Calculated properties

Formula; Symmetry; System; Theory; Remark; Result
amorphous In-Ga-Zn oxide (In:Ga:Zn = 10:1:1); -; "Zn atom (neighbours O at 1.91, 2.02 and 2.03 Å; H at 1.54 Å; nearest metal Ga at 3.04 Å; 1.54 Å from the defect) at an O vacancy with one H 3.3 Å away (charge -1; as H on metal; the missing O was bonded to 2 Ga and 1 Zn; the metals nearest to the vacant site are Ga at 1.6 Å, In at 2.0 Å, Ga at 2.2 Å, Zn at 3.3 Å and In at 3.7 Å)"; HSE06 ΔSCF on r2SCAN geometries; "not checked against measurements; a learned potential made the glass; it may ionize in a larger cell; metals trap two of the electrons, and in HSE06 such forms are almost never as stable as charge +1; includes a lasting rearrangement of the glass; without the cell's charged background, about 0.2 eV higher per unit of positive charge"; core-level Zn 2p binding-energy shift (relative to its element's mean in the defect-free film) -0.20 eV
the aqueous cleavage of the Ti-O bond of TiF3-OTi(OH)3 (a cluster model of TiO2) by HCl; -; 3 further explicit waters, etchant at 1 mol/L, its parts already together, a path on which the metal first binds the new group; ωB97M-V/SMD//B3LYP-D4; "this method missed its lab check; the metal has fewer neighbors than in many solids, so may react far more easily than its film; the metal may hold too few waters; ωB97M-V's barriers on metals are below measured ones; forms with a further bridge, which can be much lower, were left out"; log10 of the Eyring rate per bond in s⁻¹ (25 °C, 1 mol/L of preassociated etchant) 1.8
clean InAs(110); -; "C atom (in C2H5Zn; bonded to 2 H, C and Zn) of the adsorbed product of the step ZnEt2 → ZnEt* + Et*, surface coverage 0.64 nm⁻²"; HSE06 ΔSCF on r2SCAN+rVV10 geometries; "not checked against measurements; the product may have lower forms"; core-level C 1s binding-energy shift (relative to C bonded to 2 H, C and Zn in gaseous ZnEt2) -0.90 eV
Re_2 cluster on α-cristobalite SiO2(101) (2.4 OSiMe3/nm², 2.4 OH/nm²); -; lowest-energy structure found, unreacted with the surface; HSE06+D3(BJ)//r2SCAN+rVV10; "the same calculation in r2SCAN+rVV10 missed its lab check; may include a change of the surface itself; an atom lies within the surface; rests on an intact structure that is metastable against reacting with the surface"; binding energy per atom against free atoms (positive if bound) 1.87 eV
amorphous gallium zinc oxide with an atomic Ga:Zn ratio of 2:1; -; O atom (neighbours Ga at 1.89 Å (which has 4 O), Ga at 1.91 Å (4 O), Ga at 1.92 Å (4 O), Zn at 2.41 Å (4 O)), pristine, quenched model 7, 1 eV broadening, energies calibrated against the measured ZnO peak; LAK with a full core hole on r2SCAN geometries; "such values missed their lab check; a learned potential made the glass"; "onset of the O K-edge absorption (where the cross-section reaches 0.25 Mb) 533.43 eV; centroid of the O K-edge absorption (over 528 to 548 eV) 538.50 eV; peak energy of the O K-edge absorption (the only peak) 535.6 eV"
adsorbate-free Pt(111) surface; -; ordered monolayer of the sulfonic acid C6H6O3S (R-SO3H → RSO3* + ½ H2, R = phenyl), 1-molecule cell, 3.75 molecules/nm²; rev-vdW-DF2; "this kind of calculation missed its lab check; such changes were mostly too negative; includes a rearrangement of the surface"; change in work function on coating -2.74 eV
amorphous indium gallium zinc oxide with an atomic ratio of In:Ga:Zn = 2:1:3; -; "O atom (bonded to 2 In, 1 Ga and 1 Zn; to 1 In, 1 Ga and 1 Zn without the defect; 3.48 Å from the defect) at interstitial H (charge +1; as a hydroxyl; nearest metals Ga at 2.2 Å, Zn at 2.4 Å, Zn at 2.6 Å, Ga at 2.9 Å and In at 2.9 Å)"; HSE06 on r2SCAN geometries; "such values missed their lab check; a learned potential made the glass"; quadrupole coupling C_Q of ¹⁷O -4.11 MHz
ordered Ga0.875Al0.125As; F-43m, #216; W_{Al}, atomically ordered alloy, growth limit most favourable to defect formation, tungsten and aluminum chemical potentials of 0 and -1.09 eV, respectively, measured from the elements; r2SCAN with HSE06 band edges; not checked against measurements; "formation energy with Fermi level at valence band top (charge +3) 2.50 eV; formation energy with Fermi level at valence band top (charge +1) 1.88 eV; formation energy with Fermi level at valence band top (charge 0) 2.82 eV; formation energy with Fermi level at valence band top (charge -1) 4.12 eV; formation energy with Fermi level in mid gap 2.62 eV"
gaseous IrCl(NH2); -; name: amidochloroiridium; binary-encounter-Bethe (BEB) theory on G0W0 levels//ωB97X-D3(BJ); "not checked against measurements; a ground state's spin is unsure"; "total electron-impact ionization cross section at 10 eV 0.279 Å²; total electron-impact ionization cross section at 12 eV 1.15 Å²; total electron-impact ionization cross section at 15 eV 3.20 Å²; total electron-impact ionization cross section at 20 eV 6.21 Å²; total electron-impact ionization cross section at 30 eV 10.1 Å²; total electron-impact ionization cross section at 50 eV 12.9 Å²"
the reaction Al(dmap)(CH3)2* → Al(CH3)2* + dmap* on Al-terminated NiAl(100); -; dmap: 1-dimethylamino-2-propoxide; r2SCAN+rVV10//rev-vdW-DF2; the same calculation in rev-vdW-DF2 missed its lab check; "activation barrier from the adsorbed reactant 0.49 eV; energy of the transition state relative to the gas-phase reactant -1.96 eV"
bare GaAs(110); -; band of the Mo-Cl stretch of Cl bonded to Mo (one mode per cell) at the reacting site after the step MoO2Cl2 → MoO2Cl* + Cl*, 1.4 nm² cell; r2SCAN+rVV10; the product may have lower forms; "mean length of the stretching bonds 2.234 Å; Cartesian force constant between the bond's two atoms (along the bond) 17.6 eV/Å²"
Si-site C complexed with H in the vicinity of the interface between SiO2 and basal-plane 4H-SiC; -; depth 1.4 Å in the 4H-SiC, SiO2 on C-face (000-1), interface 2; TASK; "one site in one model; a metastable level in HSE06; includes a wider rearrangement of the stack; its depth differs with its charge; the same calculation in HSE06 missed its lab check"; transition level above valence band of 4H-SiC (+3/+2) 0.97 eV